Calculated properties

At the r2SCAN meta-GGA level, trigonal ZnScInF₆ [P312, #149] shows a rms displacement at 298 K (F, c) of 0.186 Å and a rms displacement at 298 K (F, perpendicular to c) of 0.162 Å.

According to DD-RSH-CAM, Ru on Ge's site in diamond-cubic Ge [Fd-3m] (remark: further charges may be stable) has a transition level above valence band (0/-1) of 0.55 eV and a transition level below conduction band (0/-1) of 0.14 eV.

At the r2SCAN+rVV10 level, FeS₂(100) with a NbP(001) overlayer shows an interface dipole of -0.02 eV.

At the r2SCAN meta-GGA level, MnCu2Au2 [C2/m] shows a field gradient Vzz (Au) of -6.46 ×10²¹ V/m², a field gradient's asymmetry (Au) of 0.04, a quadrupole coupling size (Au) of 85.4 MHz and a highest NQR line (Au) of 42.7 MHz.

At the r2SCAN with HSE06 band edges level, the point defect Nb_Mg in orthorhombic LaMg₂NbN₄ [Pmn2₁, #31] shows a transition level above valence band (+3/+2) of 2.37 eV, a transition level below conduction band (+3/+2) of 1.14 eV, a transition level above valence band (+2/+1) of 2.53 eV, a transition level below conduction band (+2/+1) of 0.98 eV, a transition level above valence band (+1/0) of 2.97 eV and a transition level below conduction band (+1/0) of 0.54 eV.

At the r2SCAN meta-GGA level, tetragonal AgMg₂GaS₄ [I4̄2m, #121] shows a hole polaron mass of 3.9 m_e.

According to r2SCAN meta-GGA, triclinic K₂CdCr₂O₈·2H₂O [P1̄, #2] (300 K) has a heat capacity weighted anharmonic linewidth percent of frequency of 4.3.

At the r2SCAN+rVV10 shifted to the HSE06 gap level, C8H14Cl2N10 [P-1] shows a Abbe number of 5.1.

According to r2SCAN with spin–orbit coupling, Co2NiPd6 [Fmmm] has a magnetic anisotropy constant of 1.25 MJ/m³, a magnetic anisotropy energy of 0.32 meV per magnetic atom, a magnetic anisotropy field of 4.7 T, a magnetic hardness parameter of 1.88 and a bound on the energy product of 88 kJ/m³.

At the r2SCAN meta-GGA level, hexagonal Zr₃NiIr₂Ga₃ [P6̄2m, #189] shows a field gradient Vzz (Ir) of 43.2 ×10²¹ V/m², a field gradient's asymmetry (Ir) of 0.00, a quadrupole coupling size (Ir) of 853 MHz and a highest NQR line (Ir) of 427 MHz.

According to r2SCAN meta-GGA, orthorhombic YPdPtAu [Pmmm, #47] has a field gradient Vzz (Pt) of -14.4 ×10²¹ V/m², a field gradient's asymmetry (Pt) of 0.26, a field gradient Vzz (Au) of -12.3 ×10²¹ V/m², a field gradient's asymmetry (Au) of 0.96, a quadrupole coupling size (Au) of 163 MHz and a highest NQR line (Au) of 93.0 MHz.

According to r2SCAN meta-GGA, anhydrite (CaSO₄) (300 K) has a frequency below which heat is carried (50%) of 91 cm-1 and a frequency below which heat is carried (90%) of 192 cm-1.

At the HSE06 hybrid DFT level, tetragonal Ba₃AlO₅ [I4/mcm, #140] shows a computed band gap of 0.22 eV.

At the r2SCAN+rVV10 shifted to the HSE06 gap level, orthorhombic LiTlO [Pmmn, #59] shows a direct absorption at 589 nm of 15 per μm.

According to r2SCAN meta-GGA, tetragonal SrIrIn₆ [P4/mmm, #123] has a quadrupole coupling size (Ir) of 6.89 MHz and a highest NQR line (Ir) of 3.44 MHz.

According to r2SCAN meta-GGA, the 197Au Mössbauer resonance in tetragonal Ca₅Pt₂Au [I4/mcm, #140] has a quadrupole splitting (Au) of -1.25 mm/s, a field gradient Vzz (Au) of -11.7 ×10²¹ V/m² and a field gradient's asymmetry (Au) of 0.00.

According to r2SCAN meta-GGA, tetragonal K₂NaIrO₄ [I4̄, #82] has a field gradient Vzz (Ir) of 21.8 ×10²¹ V/m² and a field gradient's asymmetry (Ir) of 0.00.

At the HSE06 with spin–orbit coupling level, holes in Mg2V2O7 [P-1] (remark: The holes are so heavy that they may hop rather than move in bands, which the calculation assumes) shows a Seebeck coefficient at 900 K (doping 1e+18 per cm³) of 850 μV/K, a Seebeck coefficient at 900 K (doping 1e+19 per cm³) of 651 μV/K, a Seebeck coefficient at 900 K (doping 1e+20 per cm³) of 453 μV/K and a Seebeck coefficient at 900 K (doping 1e+21 per cm³) of 256 μV/K.

According to HSE06 with spin–orbit coupling, orthorhombic Ba₃SiO [Imma, #74] has a undoped conductivity over relaxation time (300 K) of 0.0013 ×10¹⁸ per Ω m s, a undoped conductivity over relaxation time (600 K) of 0.11 ×10¹⁸ per Ω m s and a undoped conductivity over relaxation time (900 K) of 0.65 ×10¹⁸ per Ω m s.

According to r2SCAN with HSE06 band edges, a ScNi/AlGaN₂(0001̄) stack (remark: this method failed its lab check) has an electron barrier of 0.93 eV.

At the r2SCAN shifted to the HSE06 gap level, CaAgW2O8 [P-1] shows a direct absorption at 589 nm of 43 per μm.

At the r2SCAN with spin–orbit coupling level, ZrCoNiSi2 [I-4m2] shows an orbital moments (spins along c, Zr) of 0.004 μB, an orbital moments (spins along c, Ni) of 0.014 μB, an orbital moments (spins along a, Zr) of 0.006 μB and an orbital moments (spins along a, Co) of 0.037 μB.

At the r2SCAN with spin–orbit coupling level, hexagonal CaRh₃Cu₂ [P6/mmm, #191] shows an orbital moments (spins along c, Rh) of 0.049 μB and an orbital moments (spins along a, Rh) of 0.066 μB.

According to r2SCAN+rVV10, the 197Au Mössbauer resonance in tetragonal Sr₂Pd₄AuBi₃ [P4̄m2, #115] has a quadrupole splitting (Au) of 1.30 mm/s, a field gradient Vzz (Au) of 12.3 ×10²¹ V/m² and a field gradient's asymmetry (Au) of 0.00.

At the HSE06 with spin–orbit coupling level, InₓAl₁₋ₓN (x = 0.1875)/In₀.₀₆₂₅Al₀.₁₂₅Ga₀.₈₁₂₅N on a (0001) GaN substrate (remark: this method failed a lab check: barrier for holes) shows a hole barrier from the first layer into the second of -0.399 eV.

At the r2SCAN+rVV10 level, CuCl(110) with a Si₃Ge(112) [diamond structure (110)] overlayer (remark: this method missed its lab check) shows a valence offset (film less substrate) of -0.13 eV and a conduction offset (film less substrate) of -0.57 eV.

At the r2SCAN with spin–orbit coupling level, rhombohedral Ag₃CrTi₃S₈ [R3̄m, #166] shows a magnetic anisotropy constant of 0.010 MJ/m³ and a magnetic anisotropy energy of 0.017 meV per magnetic atom.

According to r2SCAN meta-GGA, monoclinic AgMgPdF₆ [C2/c, #15] has an other spins edge below the valence band top of 0.33 eV and an other spins edge above the conduction band bottom of 0.60 eV.

According to HSE06 with spin–orbit coupling, HgCd3S4 [Pmn21] has a undoped conductivity over relaxation time (a, 900 K) of 0.00011 ×10¹⁸ per Ω m s, a undoped conductivity over relaxation time (b, 900 K) of 0.00011 ×10¹⁸ per Ω m s and a undoped conductivity over relaxation time (c, 900 K) of 0.00012 ×10¹⁸ per Ω m s.

At the r2SCAN with spin–orbit coupling level, monoclinic K₂Cr(CO₃)(PO₄) [P2₁/m, #11] shows a magnetic anisotropy constant of 0.035 MJ/m³ and a magnetic anisotropy energy of 0.038 meV per magnetic atom.

According to r2SCAN with HSE06 band edges, the point defect Geᵢ in MgGeO₃ ilmenite (under the most favorable growth conditions for the defect) (remark: further charges may be stable) has a formation energy with Fermi level in mid gap of 3.79 eV.

At the r2SCAN with spin–orbit coupling level, orthorhombic MoMnB₂ [Amm2, #38] shows a magnetic anisotropy constant of 0.80 MJ/m³ and a magnetic anisotropy energy of 0.19 meV per magnetic atom.